We ran transition-state theory on ωB97M-V//r²SCAN+rVV10 on the reaction [C4H10N]* + HfCl4 → Cl* + [C4H10N]HfCl3 at a full inhibitor layer of butylamine (bound by BuNH2 + OH* → C4H10N* + H2O; 4.2 per nm²), less one molecule per cell, on OH-terminated amorphous HfO2 (6.7 OH nm⁻²) (1.19 nm² cell, gas at 10 Pa) (remark: not checked against measurements; from a constrained structure, not a true saddle; in the adsorbed product the ligand only bridges to the surface; one patch of a glass that a learned potential made; the constraint may raise the top; the products lie above the transition state; with estimated vibrations) and found that its log10 of the site-normalized net reaction rate in s⁻¹ at 150 °C, with competing channels neglected is -4.6, its log10 of the site-normalized net reaction rate in s⁻¹ at 250 °C, with competing channels neglected is -0.1 and its log10 of the site-normalized net reaction rate in s⁻¹ at 350 °C, with competing channels neglected is 2.9.
We ran transition-state theory on HSE06-D3(BJ)//r²SCAN+rVV10 on the reaction O-H* + HfCp(NMe2)3 → O-Hf(C5H5)(NMe2)2* + HNMe2 (HfCp(NMe2)3 = (cyclopentadienyl)tris(dimethylamido)hafnium) at a full inhibitor layer of butyltrihydroxysilane (bound by Si(nBu)(OH)3 + H* → SiC4H11O2* + H2O; 2.8 per nm²) on amorphous SiO2 with 4.1 OH per nm² (1.45 nm² cell, gas at 10 Pa) (remark: not checked against measurements; an unconfirmed saddle; one patch of a glass that a learned potential made; the separated products may be too high; the slab has a lower form; with estimated vibrations) and found that its log10 of the site-normalized net reaction rate in s⁻¹ at 150 °C, with competing channels neglected is -11.1, its log10 of the site-normalized net reaction rate in s⁻¹ at 250 °C, with competing channels neglected is -9.9 and its log10 of the site-normalized net reaction rate in s⁻¹ at 350 °C, with competing channels neglected is -9.1.
We ran transition-state theory on optB88-vdW//r²SCAN+rVV10 on the reaction [C3H7O]* + MoO2Cl2 → Cl* + [C3H7O]MoO2Cl at a full inhibitor layer of isopropanol (bound by iPrOH + OH* → C3H7O* + H2O; 3.6 per nm²) on OH-terminated amorphous Al2O3 (7.2 OH nm⁻²) (1.11 nm² cell, gas at 10 Pa) (remark: not checked against measurements; from a constrained structure, not a true saddle; one patch of a glass that a learned potential made; the constraint may raise the top; the slab has a lower form; the true top may be higher; with estimated vibrations) and found that its log10 of the site-normalized net reaction rate in s⁻¹ at 250 °C, with competing channels neglected is -2.0, its log10 of the site-normalized net reaction rate in s⁻¹ at 400 °C, with competing channels neglected is -1.9 and its log10 of the site-normalized net reaction rate in s⁻¹ at 550 °C, with competing channels neglected is -1.7.
We ran transition-state theory on optB88-vdW//r²SCAN+rVV10 on the reaction HfCp(NMe2)3 → Hf(C5H5)(NMe2)2* + NMe2* (HfCp(NMe2)3 = (cyclopentadienyl)tris(dimethylamido)hafnium) at a full inhibitor layer of benzenethiol (bound by PhSH → C6H5S* + ½ H2; 5.4 per nm²), less one molecule per cell, on bare Cu(111) slab (1.48 nm² cell, gas at 10 Pa) (remark: not checked against measurements; a surface atom is drawn up, over an unknown barrier; from a constrained structure, not a true saddle; the final products' energy is unknown; the inhibitors move aside, over an unknown barrier; with estimated vibrations) and found that its log10 of the site-normalized net reaction rate in s⁻¹ at 150 °C, with competing channels neglected is -37.5, its log10 of the site-normalized net reaction rate in s⁻¹ at 250 °C, with competing channels neglected is -31.4 and its log10 of the site-normalized net reaction rate in s⁻¹ at 350 °C, with competing channels neglected is -27.2.
When the reaction Hf(NMe2)4 → C8H23HfN4* + H* (by C-H scission; Hf(NMe2)4 = tetrakis(dimethylamido)hafnium) at a full inhibitor layer of iodoethane (bound by EtI → C2H4* + I* + ½ H2; 2.5 per nm²) on bare Ru(0001) slab (1.57 nm² cell, gas at 10 Pa) is calculated with transition-state theory on rev-vdW-DF2//r²SCAN+rVV10 (remark: not checked against measurements; assumes that the H is carried off; with estimated vibrations), the log10 of the site-normalized net reaction rate in s⁻¹ at 150 °C, with competing channels neglected is -5.4, the log10 of the site-normalized net reaction rate in s⁻¹ at 250 °C, with competing channels neglected is -5.6 and the log10 of the site-normalized net reaction rate in s⁻¹ at 350 °C, with competing channels neglected is -5.8.
When the reaction Cl* + BuSH → SBu* + HCl (BuSH = butanethiol) on β-Si3N4(0001) terminated with 6.0 Cl/nm² and 6.0 NH/nm² (1.50 nm² cell, gas at 10 Pa) is calculated with transition-state theory on rev-vdW-DF2//r²SCAN+rVV10 (remark: this method missed its lab check on sticking probabilities), the log10 of the site-normalized net reaction rate in s⁻¹ at 150 °C, with competing channels neglected is -19.5, the log10 of the site-normalized net reaction rate in s⁻¹ at 250 °C, with competing channels neglected is -16.0, the log10 of the site-normalized net reaction rate in s⁻¹ at 350 °C, with competing channels neglected is -13.7 and the log10 of the site-normalized net reaction rate in s⁻¹ at 450 °C, with competing channels neglected is -12.0.
When the reaction BuNH2 → C4H10N* + H* (by C-H scission; BuNH2 = butylamine) on bare W(110) slab (1.13 nm² cell, gas at 10 Pa) is calculated with transition-state theory on rev-vdW-DF2//r²SCAN+rVV10 (remark: this method missed its lab check on sticking probabilities; assumes that the H is carried off), the log10 of the site-normalized net reaction rate in s⁻¹ at 150 °C, with competing channels neglected is 4.5, the log10 of the site-normalized net reaction rate in s⁻¹ at 250 °C, with competing channels neglected is 4.4, the log10 of the site-normalized net reaction rate in s⁻¹ at 350 °C, with competing channels neglected is 4.4 and the log10 of the site-normalized net reaction rate in s⁻¹ at 450 °C, with competing channels neglected is 4.4.
When the reaction SiPh(OMe)3 → C9H13O3Si* + H* (by C-H scission, with the H going to the surface's N; SiPh(OMe)3 = trimethoxy(phenyl)silane) on pristine TiN(100) (1.16 nm² cell, gas at 10 Pa) is calculated with transition-state theory on r²SCAN+rVV10 (remark: this method missed its lab check on sticking probabilities; crowded by its periodic images; the product can fall back, so it assumes a further step that takes 1 s; with estimated vibrations), the log10 of the site-normalized net reaction rate in s⁻¹ at 150 °C, with competing channels neglected is -11.2, the log10 of the site-normalized net reaction rate in s⁻¹ at 250 °C, with competing channels neglected is -8.6, the log10 of the site-normalized net reaction rate in s⁻¹ at 350 °C, with competing channels neglected is -6.9 and the log10 of the site-normalized net reaction rate in s⁻¹ at 450 °C, with competing channels neglected is -7.3.